DFT results

RPBE//r²SCAN+rVV10 run on clean W(110), reaction C3H4F3S* → C3H4F3* + S* at a full inhibitor layer of CF3C2H4SH (bound by CF3C2H4SH → C3H4SF3* + ½ H2; 6.1 per nm²), in-plane cell area 1.48 nm² (remark: r2SCAN+rVV10 missed its lab check on layers' densities and losses; the products may lie far above their lowest places) finished: reaction energy before product desorption = 0.05 eV
optB88-vdW//r²SCAN+rVV10 run on a-HfO2 (6.7 OH/nm²), reaction [C4H9S]* + ZrCp(NMe2)3 → NMe2* + [C4H9S]Zr(C5H5)(NMe2)2 (ZrCp(NMe2)3 = (cyclopentadienyl)tris(dimethylamido)zirconium) at a full inhibitor layer of butanethiol (bound by BuSH + OH* → C4H9S* + H2O; 3.3 per nm²), in-plane cell area 1.19 nm² (remark: not checked against measurements; one patch of a glass that a learned potential made) finished: ΔE_r for forming the adsorbed products from the non-interacting reactants = -0.74 eV, overall reaction energy, separated reactants to separated products = 0.36 eV
rev-vdW-DF2//r²SCAN+rVV10 run on clean Mo(110), reaction [C2H5S]* + Mo(CO)6 → [C2H5S]Mo(CO)5* + CO at a full inhibitor layer of diethyl sulfide (bound by Et2S → C2H5S* + C2H5*; 2.6 per nm²), in-plane cell area 1.54 nm² (remark: not checked against measurements) finished: ΔE_r for forming the adsorbed products from the non-interacting reactants = 0.34 eV, overall reaction energy, separated reactants to separated products = 1.12 eV
r²SCAN+rVV10 run on TiN(100) (clean surface), reaction [C8H17O3P]H* + MoCl5 → [C8H17O3P]MoCl4* + HCl at a full inhibitor layer of octylphosphonic acid (bound by OctPO3H2 → PC8H18O3* + ½ H2; 5.0 per nm²), less one molecule per cell,, in-plane cell area 1.78 nm² (remark: not checked against measurements) finished: ΔE_r for forming the adsorbed products from the non-interacting reactants = -1.20 eV
r²SCAN+rVV10 run on amorphous Si3N4 with 4.3 NH2 and 4.3 NH per nm², reaction N-H* + Co(iPr-amd)2 → N-Co(iPr-amd)* + HiPr-amd (Co(iPr-amd)2 = bis(N,N'-diisopropylacetamidinato)cobalt), 2.33 nm² cell (remark: not checked against measurements; its edge-sharing tetrahedra may be unusually reactive; one patch of a glass that a learned potential made; the slab has a lower form) finished: ΔE_r for forming the adsorbed products from the non-interacting reactants = -1.22 eV, overall reaction energy, separated reactants to separated products = -0.15 eV, ΔE_r for non-interacting reactants going to non-interacting products, with the surface annealed = -0.27 eV, gaseous product desorption energy = 1.07 eV
rev-vdW-DF2//r²SCAN+rVV10 run on α-cristobalite SiO2(101) (Si-H coverage 4.9 nm⁻²), reaction Si-H* + Ru(PhEt)(Et-chd) → Si-Ru(PhEt)(Et-chd·H)* (Ru(PhEt)(Et-chd) = (1-ethyl-1,4-cyclohexadiene)(ethylbenzene)ruthenium), in-plane cell area 1.63 nm² (remark: not checked against measurements) finished: energy change from isolated reactants to adsorbed products, surface annealed = -0.34 eV
rev-vdW-DF2//r²SCAN+rVV10 run on clean Ru(0001), reaction Co(CO)3(NO) → Co(CO)2(NO)* + CO* at a full inhibitor layer of (dimethylamino)trimethylsilane (bound by SiMe3(NMe2) → SiC5H14N* + ½ H2; 1.9 per nm²), in-plane cell area 1.57 nm² (remark: not checked against measurements; the inhibitors move aside, over an unknown barrier) finished: ΔE_r for forming the adsorbed products from the non-interacting reactants = -3.04 eV
ωB97M-V//r²SCAN+rVV10 run on Si(100)-(2×1), with one H on each dimer atom, carrying the product of Mo(MeCp)(CO)2(NO) → Mo(MeCp)(CO)(NO)* + CO, reaction MoH(MeCp)(CO)(NO)* + H2 → MoH2(CO)(NO)* + MeCpH, in-plane cell area 1.18 nm² (remark: not checked against measurements) finished: overall reaction energy, separated reactants to separated products = 3.16 eV, ΔE_r for non-interacting reactants going to non-interacting products, with the surface annealed = 2.30 eV
optB88-vdW//r²SCAN+rVV10 run on clean Cu(110), reaction C5H14NSi* → CH2* + C4H12NSi* at a full inhibitor layer of (dimethylamino)trimethylsilane (bound by SiMe3(NMe2) → SiC5H14N* + ½ H2; 1.9 per nm²), in-plane cell area 1.08 nm² (remark: r2SCAN+rVV10 missed its lab check on layers' densities and losses; the products may lie far above their lowest places) finished: reaction energy before product desorption = 1.27 eV
RPBE//r²SCAN+rVV10 run on disordered RuO2 adlayer on Ru(0001) with surface OH coverage of 3.8 per nm² (model of native RuOx on Ru), reaction O-H* + Mo(NtBu)2(NMe2)2 → O-Mo(NtBu)(NHtBu)(NMe2)2* (Mo(NtBu)2(NMe2)2 = bis(tert-butylimido)bis(dimethylamido)molybdenum), in-plane cell area 1.57 nm² (remark: not checked against measurements; its electronic state is in doubt; one patch of a glass that a learned potential made) finished: ΔE_r for forming the adsorbed products from the non-interacting reactants = 0.63 eV
HSE06-D3(BJ)//r²SCAN+rVV10 run on buckled-dimer p(2×2) phase of the clean Si0.5Ge0.5 (100) face, reaction Si3H8 → Si2H5* + SiH3*, in-plane cell area 1.22 nm² (remark: not checked against measurements; one random arrangement of the alloy) finished: ΔE_r for forming the adsorbed products from the non-interacting reactants = -2.73 eV